| compound | symmetry | system | functional | remark | result |
|---|---|---|---|---|---|
| interstitial O near the interface of amorphous HfO2 on amorphous SiO2 | - | 1.0 Å into the amorphous HfO2 from interface 2, bonded to 2 Hf + 1 O at charge +2, bonded to 2 Hf + 1 Si at charge -2, Fermi level at the VBM of amorphous HfO2, against O2 molecules | DFT-HSE06 | one site in one model; the defect moves or rebonds away from this site; not checked against measurements | formation energy of the defect with charge q = 0 0.53 eV; formation energy of the defect with charge q = -1 3.16 eV |
| As on Si's site near the interface of SiO2 on Si(001) (model 3) | - | 1.6 Å into the amorphous SiO2 from interface 2, at a site bonded to 4 O, Fermi level at the VBM of Si, against grey As and Si | HISS | one site in one model; not converged with the cell's size; not checked against measurements | formation energy of the defect with charge q = +1 5.38 eV |
| SiH2Cl adsorbed on Si-terminated tetragonal MoSi2(112) precovered with 3.6 (Cp) per nm² | - | 1.65 nm² cell | r2SCAN+rVV10//rev-vdW-DF2 | the same calculation in rev-vdW-DF2 missed its lab check on clean surfaces; the search may have missed a lower arrangement of the layer | ΔE<sub>form</sub> with SiH<sub>4</sub>, HCl and H<sub>2</sub> gases as the energy reference -0.88 eV |
| interstitial O near the interface of Hf0.5Zr0.5O2/SiO2 on Si(001) | - | 0.6 Å into the Si from interface 1, the upper (001) face of Si against SiO2, bonded to 2 Si at charge 0, bonded to 2 Si at charge -2, Fermi level at the VBM of Si, against O2 molecules | DFT-r2SCAN | one site in one model; the defect moves or rebonds away from this site; not converged with the cell's size; not checked against measurements | formation energy of the defect with charge q = 0 -4.57 eV |
| CHOH(ads) on Rh(111) precovered with cyclopentadienyl (Cp) groups at 1.3 per nm² | - | 1.57 nm² of surface per periodic cell | rev-vdW-DF2 | this method missed its lab check on clean surfaces | ΔE<sub>form</sub> with CH<sub>4</sub>, H<sub>2</sub>O and H<sub>2</sub> gases as the energy reference 1.21 eV |
| C interstitial close to the Si(001)/Si<sub>4</sub>O<sub>5</sub>N<sub>2</sub> interface | - | 0.7 Å into the Si from interface 2, bonded to 1 H + 3 Si at charge +2, bonded to 3 Si at charge -2, Fermi level at the VBM of Si, against graphite | HISS | one site in one model; the defect moves or rebonds away from this site; not checked against measurements | formation energy of the defect with charge q = +2 1.50 eV; formation energy of the defect with charge q = +1 1.81 eV |
| V_N near the Si<sub>2</sub>N<sub>2</sub>O/Si(001) interface | - | depth 2.4 Å from interface 1 into amorphous Si<sub>2</sub>N<sub>2</sub>O, site bonded to 3 Si, E<sub>F</sub> at VBM(Si), relative to gas-phase N<sub>2</sub> molecules | HISS | one site in one model; the defect moves or rebonds away from this site; not checked against measurements | formation energy of the defect with charge q = +1 2.61 eV |
| adsorbed Al(CH<sub>3</sub>)<sub>2</sub> on the aluminum-terminated (001) surface of θ-phase CuAl<sub>2</sub> precovered by 6.8 iodine atoms per square nanometer | - | 1.46 nm² of surface per periodic cell | RPBE//rev-vdW-DF2 | the same calculation in rev-vdW-DF2 missed its lab check on clean surfaces | formation energy referenced to solid Al and gas-phase CH<sub>4</sub> and H<sub>2</sub> 1.01 eV |
| oxygen vacancy (V_O) close to the interface of SnO(001) with amorphous Al<sub>2</sub>O<sub>3</sub> | - | 3.8 Å inside amorphous Al<sub>2</sub>O<sub>3</sub> from interface 2, site coordinated by 3 Al, Fermi level at the valence band maximum of SnO, relative to O<sub>2</sub> molecules | HSE06+D3(BJ) | one site in one model; a nearby site is lower; a lower state of another sort isn't counted; not converged with the cell's size; a lower structure may be missing; not checked against measurements | formation energy of the defect with charge q = +2 8.13 eV |
| Si on C's site near the interface of nitrided SiO2 on the polar faces of 4H-SiC | - | 5.8 Å into the 4H-SiC from interface 2, the C face, (000-1), of 4H-SiC against nitrided SiO2, at a site bonded to 4 Si, Fermi level at the VBM of 4H-SiC, against Si and graphite | HISS | one site in one model; not checked against measurements | formation energy of the defect with charge q = +2 4.29 eV; formation energy of the defect with charge q = +1 4.06 eV; formation energy of the defect with charge q = 0 4.53 eV |
| H interstitial close to the Ge(001)/GeO<sub>2</sub> interface | - | 0.1 Å into the Ge from interface 2, bonded to 1 O at charge +1, bonded to 1 O at charge -1, Fermi level at the VBM of Ge, against H2 molecules | DFT-HSE06 | one site in one model; the H stays a proton, with its electrons on the stack's own atoms; not checked against measurements | formation energy of the defect with charge q = 0 0.85 eV; formation energy of the defect with charge q = -1 1.00 eV |
| adsorbed CH<sub>2</sub>CH<sub>2</sub>OH on Mo(110) with preadsorbed (CH<sub>3</sub>)<sub>3</sub>CN at 2.9 per nm² | - | 1.75 nm² of surface per periodic cell | RPBE//rev-vdW-DF2 | the same calculation in rev-vdW-DF2 missed its lab check on clean surfaces | ΔE<sub>form</sub> with CH<sub>4</sub>, H<sub>2</sub>O and H<sub>2</sub> gases as the energy reference 3.44 eV |
| CH<sub>2</sub>C_ads on iridium (100) | - | - | optB88-vdW//rev-vdW-DF2 | the same calculation in rev-vdW-DF2 missed its lab check | E<sub>f</sub> (vs. CH<sub>4</sub>(g), H<sub>2</sub>(g)) 1.44 eV |
| adsorbed NH<sub>2</sub> on Ru(0001) with preadsorbed PF<sub>3</sub> at 2.9 per nm² | - | 1.02 nm² of surface per periodic cell | RPBE//rev-vdW-DF2 | the same calculation in rev-vdW-DF2 missed its lab check on clean surfaces | E<sub>f</sub> (vs. NH<sub>3</sub>(g), H<sub>2</sub>(g)) -0.22 eV; E<sub>ads</sub> − E<sub>ads</sub>(clean surface), positive if weaker -0.03 eV |
| W(CO)<sub>4</sub>_ads on tungsten (110) | - | - | r2SCAN+rVV10//rev-vdW-DF2 | the same calculation in rev-vdW-DF2 missed its lab check; a ligand is bound by another atom than usual | ΔE<sub>form</sub> (ref. W(s), CH<sub>4</sub>(g), H<sub>2</sub>O(g), H<sub>2</sub>(g)) 3.92 eV |
| interstitial Si near the interface of HfO2/SiO2 on Si(001) | - | 1.3 Å into the amorphous HfO2 from interface 2, the first interface of SiO2 with HfO2, bonded to 1 Hf + 3 O at charge +2, bonded to 3 O + 1 Si at charge 0, Fermi level at the VBM of Si, against Si | DFT-HSE06 | one site in one model; not checked against measurements | formation energy of the defect with charge q = 0 2.75 eV |
| CH<sub>3</sub>NHC on the mixed cobalt/silicon-terminated CoSi<sub>2</sub> (110) surface | - | - | r2SCAN+rVV10//rev-vdW-DF2 | the same calculation in rev-vdW-DF2 missed its lab check | ΔE<sub>form</sub> with CH<sub>4</sub>, NH<sub>3</sub> and H<sub>2</sub> gases as the energy reference 2.39 eV |
| In interstitial near the amorphous HfO<sub>2</sub>/amorphous InGaZn<sub>4</sub>O<sub>7</sub> interface | - | 6.8 Å into the amorphous InGaZn4O7 from interface 1, bonded to 5 O at charge +3, Fermi level at the VBM of amorphous InGaZn4O7, against tetragonal In | DFT-HSE06 | one site in one model; includes a wider rearrangement of the stack; the defect moves or rebonds away from this site; not converged with the cell's size; a hybrid's energy for a metal is a doubtful reference; not checked against measurements | formation energy of the defect with charge q = +3 -7.02 eV |
| ZrC | Fm-3m | neutral Zr vacancy | PBEsol on r2SCAN geometries | not checked against measurements; a lower resting form isn't counted; the vacancy reconstructs | formation energy relative to bulk Zr 8.32 eV |
| H_i near the interfaces of the ZrO<sub>2</sub>/SiO<sub>2</sub>/Si(001) stack | - | 1.6 Å into the amorphous ZrO2 from interface 3, the second interface of SiO2 with ZrO2, bonded to 1 O at charge +1, bonded to 2 Zr at charge -1, Fermi level at the VBM of Si, against H2 molecules | HISS | one site in one model; its depth differs with its charge; not checked against measurements | formation energy of the defect with charge q = -1 1.59 eV |
| SiH<sub>3</sub>SiH<sub>2</sub>SiH<sub>2</sub>* on CsCl-structured RuSi(110), Ru/Si-terminated, precovered with 12.3 O nm⁻² | - | 0.97 nm² of surface per periodic cell | r2SCAN+rVV10//rev-vdW-DF2 | the same calculation in rev-vdW-DF2 missed its lab check on clean surfaces; the surface itself rearranges; the layer rearranges into a lower form than its reference; the search may have missed a lower arrangement of the layer; may include a further rebuilding of the surface | E<sub>f</sub> (vs. SiH<sub>4</sub>(g), H<sub>2</sub>(g)) -0.27 eV |
| interstitial O in amorphous In-Ga-Zn oxide (In:Ga:Zn = 2:1:2) | - | at a site where it rests at charge 0 as a peroxide ion, with O bonded to Ga at 2.12 Å, In at 2.23 Å, and O bonded to Ga at 1.94 Å, Zn at 1.97 Å, Fermi level at the conduction band minimum, against ½O2 | DD-PBE0 | a learned potential made the glass; not checked against measurements, and a related check on crystals missed; a single hole may be bound too weakly; one site in one model; includes a lasting rearrangement of the glass | formation energy at charge -1 0.15 eV |
| F_O in amorphous Ga-Zn oxide (Ga:Zn = 2:1) | - | at an O site with original bond lengths of 1.82 and 1.95 Å (Ga–O) and 1.98 Å (Zn–O), E<sub>F</sub> at the CBM, relative to ½F<sub>2</sub> and ½O<sub>2</sub> | HSE06 (relaxed in HSE06) | a learned potential made the glass; not checked against measurements; one site in one model | formation energy at charge +1 -0.09 eV |
| CHCHCH adsorbed on Al-terminated NiAl(100) | - | - | rev-vdW-DF2 | this method missed its lab check | E<sub>f</sub> (vs. CH<sub>4</sub>(g), H<sub>2</sub>(g)) 1.73 eV |